First-principles data

cubic ordered Al0.25In0.75N in Pm-3m by MACE-MPA-0 (machine-learned potential) (remark: doubtful: the cell and its end members may not have kept one structure) -> energy of mixing from AlN and InN in the Fm-3m structure 173.8 meV/atom
Pb3SiGe2C6 in P31m by PET-MAD-S 1.6+D3(BJ) (machine-learned potential) -> formation energy 0.98 eV per atom
LiFeP in P4/nmm, Cr substituting for Fe, 25% Cr by DFT (PBEsol) -> density of states within about 0.4 eV of the Fermi level 0.670 states/eV per atom, spin polarisation near the Fermi level -24.36 %, net spin moment of the cell 1.697 μB, largest spin moment on one atom 0.543 μB
trigonal ordered In0.5Al0.5N in P3m1, neutral Li in an interstitial position (Li_i), under +1.5% of biaxial strain in the (0001) plane (on the ordered crystal's own axes), 36-atom cell by PW91 -> theoretical widest gap near the Fermi level 0.983 eV, theoretical gap between filled and empty levels 0.000 eV; vs lab value: In0.5Al0.5N (alloy, wurtzite, P63mc): optical gap = 2.56 eV (film, sputtered on sapphire, degenerate n-type 10^20-10^21 cm-3, Burstein-Moss shifted)
trigonal PtSeTe in P3m1, (11-20) surface plane, 3.9 Å film by DFT (PBE) (remark: doubtful: it includes the strain energy of another functional's geometry) -> surface energy 0.60 J/m²
monoclinic CoIrCl6 in C2 by hybrid DFT (HSE06) -> theoretical smallest direct gap 2.426 eV
tetragonal silicon dioxide in I-4, (110) surface plane, 18.8 Å film by DFT-LDA -> electron affinity 4.72 eV; vs lab value: SiO2 (phase not stated): electron affinity = 0.9 eV
rhombohedral BiSbTe3 in R3m, ultrathin sheet, 2 layers by DFT-LDA -> electron affinity 4.42 eV